DFT results

Ag₃Sn₃Se₈ (R3̄m, rhombohedral) by r2SCAN+rVV10 -> density of states at the Fermi level 0.46 per eV per atom